Relaxed structures from a DFT study of the gas-phase insertion Ta(CH3)3Cl2 + GeH2 → Ta(GeH2Cl)(CH3)3Cl

They can include metastable forms and fragments. Learned potentials proposed many of the starting structures.

A free molecule (3 C, 2 Cl, 1 Ge, 11 H and 1 Ta atoms, singlet), relaxed in ωB97X-D3(BJ):
18
pbc="F F F"
Ta -0.116 0.516 0.085
C 1.917 0.782 -0.638
H 1.782 1.658 -1.306
H 2.658 1.058 0.127
H 2.334 -0.038 -1.242
C -1.424 0.839 -1.588
H -2.305 0.178 -1.552
H -0.912 0.658 -2.548
H -1.764 1.89 -1.559
C -1.325 -0.33 1.682
H -0.938 -0.175 2.701
H -1.606 -1.389 1.577
H -2.25 0.276 1.58
Cl -0.096 2.572 1.099
Cl -0.162 -1.848 -1.111
Ge 1.125 -1.677 0.769
H 2.509 -2.152 0.268
H 0.57 -2.817 1.654

The reactants' complex (3 C, 2 Cl, 1 Ge, 11 H and 1 Ta atoms, singlet), relaxed in ωB97X-D3(BJ):
18
pbc="F F F"
Ta -0.232 0.137 -0.026
C 1.67 0.834 0.779
H 1.983 1.713 0.192
H 2.494 0.108 0.788
H 1.495 1.18 1.811
C -0.683 2.187 0.514
H -0.082 2.919 -0.045
H -1.744 2.336 0.242
H -0.577 2.38 1.592
C -0.865 -2.357 -1.037
H -1.62 -1.55 -1
H -0.813 -2.641 -2.1
H -1.309 -3.18 -0.455
Cl -0.741 0.741 -2.203
Cl -1.86 -0.479 1.503
Ge 1.067 -2.27 -0.426
H 0.612 -1.353 0.918
H 1.205 -0.706 -1.048

A free molecule (3 C, 2 Cl, 1 Ge, 11 H and 1 Ta atoms, singlet), relaxed in ωB97X-D3(BJ):
18
pbc="F F F"
Ta 0.037 -0.049 -0.159
C 2.161 0.337 -0.334
H 2.288 1.239 -0.958
H 2.607 -0.511 -0.884
H 2.711 0.468 0.607
C -1.292 1.668 -0.314
H -0.768 2.437 -0.907
H -2.169 1.349 -0.905
H -1.655 2.137 0.614
C -0.867 -2.009 -0.327
H -1.774 -1.908 -0.949
H -0.159 -2.654 -0.876
H -1.129 -2.506 0.617
Cl 0 -0.006 -2.488
Cl 1.068 -1.374 1.931
Ge -0.271 0.357 2.606
H 0.469 1.18 1.361
H -1.257 -0.156 1.365
